Q: What does r²SCAN give for BaCdP4O12 [P21/c]?
A: The density-of-states mass of conduction electrons is 0.56 m0, the conduction band effective density of states Nc at 300 K is 1.1e+19 cm⁻³, the ΔE to next CB is 0.48 eV, the hole density-of-states effective mass is 20 m0, the effective density of states in the valence band at 300 K is 2.2e+21 cm⁻³ and the ΔE(VB1–VB2) is 0.00 eV.